We ran r²SCAN on ordered MgS0.25Se0.75 in No. 221 (-1.6% [110] uniaxial strain) and found that its V/N is 20 Å^3/atom.

When HgAlSeI in No. 156 is calculated with SevenNet-0 (machine-learned potential) (remark: doubtful: it relaxed to a cell whose proportions differ from the given one's by over 8%), the V/N is 40 Å^3/atom.